Simulation summary

Q: What does HSE06 give for a Ni-on-Hf substitution (Ni_Hf) in hafnon (HfSiO4) (net spin 3 μB at charge -1 and 2 μB at charge -2) (remark: such energies were too low in their lab check)?
A: The E_em^vert (e⁻ capture, initial q = -1) is 4.57 eV, the Franck-Condon photoionization energy for electron release from charge -2 is 6.47 eV, the vertical emission energy for radiative hole capture at charge state -2 is 0.77 eV and the vertical optical transition energy for hole ionization at q = -1 is 2.68 eV.

Task: estimate the DD-r2SCAN result for Ag at an interstitial site (Ag_i) in α-Al2O3 (R-3c, no. 167) (net spin 2 μB at charge +3 and 1 μB at charge +2) (remark: the same atoms are lower as another defect; such values missed their lab check).
Answer: E_em^vert (e⁻ capture, initial q = +3) 6.85 eV, Franck-Condon photoionization energy for electron release from charge +2 9.42 eV, vertical emission energy for radiative hole capture at charge state +2 0.73 eV and vertical optical transition energy for hole ionization at q = +3 3.30 eV

Q: What does r²SCAN give for B on C's site next to a vacancy of Si in 4H-SiC (P63mc) (on the hexagonal site of Si and the quasi-cubic site of C, net spin 1 μB at charge +2 and 0 μB at charge +1, in a metastable form at charge +1) (remark: it has rearranged away from the named sites; a lower state was found; one charge is never the lowest (negative U); the same atoms are lower as another defect; such energies were too low in their lab check)?
A: The E_em^vert (e⁻ capture, initial q = +2) is 1.36 eV, the Franck-Condon photoionization energy for electron release from charge +1 is 1.92 eV, the vertical emission energy for radiative hole capture at charge state +1 is 0.69 eV and the vertical optical transition energy for hole ionization at q = +2 is 1.24 eV.

Q: What does DD-r2SCAN give for S on O's site in HfZrO4 (Pc) (on the O site with 1 Hf + 2 Zr neighbours at a mean 2.11 Å, net spin 0 μB at charge 0 and 1 μB at charge -1, in a metastable form at charge 0) (remark: the host also self-traps holes; such values missed their lab check)?
A: The vertical emission energy for radiative hole capture at charge state -1 is 4.77 eV.

Q: What does HSE06 give for Mg on B's site in h-BN (P63/mmc) (net spin 1 μB at charge 0 and 0 μB at charge -1) (remark: it has rearranged away from the named sites; such energies were too low in their lab check)?
A: The E_em^vert (e⁻ capture, initial q = 0) is 3.04 eV, the Franck-Condon photoionization energy for electron release from charge -1 is 4.28 eV, the vertical emission energy for radiative hole capture at charge state -1 is 1.27 eV and the vertical optical transition energy for hole ionization at q = 0 is 2.50 eV.

Task: estimate the HISS result for B on Si's site next to a vacancy of N in beta-Si3N4 (P63/m) (on the N site with 3 Si neighbours at a mean 1.73 Å, net spin 0 μB at charge 0 and 1 μB at charge -1) (remark: one charge is never the lowest (negative U); such values missed their lab check).
Answer: E_em^vert (e⁻ capture, initial q = 0) 0.30 eV, Franck-Condon photoionization energy for electron release from charge -1 2.14 eV, vertical emission energy for radiative hole capture at charge state -1 4.49 eV and vertical optical transition energy for hole ionization at q = 0 6.32 eV

Task: estimate the HISS result for interstitial B in α-quartz SiO2 (P3221) (net spin 0 μB at charge +1 and 1 μB at charge 0, in a metastable form at charge +1) (remark: one charge is never the lowest (negative U); such values missed their lab check).
Answer: E_em^vert (e⁻ capture, initial q = +1) 1.86 eV, Franck-Condon photoionization energy for electron release from charge 0 5.20 eV, vertical emission energy for radiative hole capture at charge state 0 3.77 eV and vertical optical transition energy for hole ionization at q = +1 7.11 eV

Q: What does r²SCAN give for Re on Al's site in wurtzite AlN (P63mc) (net spin 4 μB at charge 0 and 5 μB at charge -1, in a metastable form at charge 0) (remark: such energies were too low in their lab check)?
A: The E_em^vert (e⁻ capture, initial q = 0) is 0.52 eV, the Franck-Condon photoionization energy for electron release from charge -1 is 2.33 eV, the vertical emission energy for radiative hole capture at charge state -1 is 2.57 eV and the vertical optical transition energy for hole ionization at q = 0 is 4.38 eV.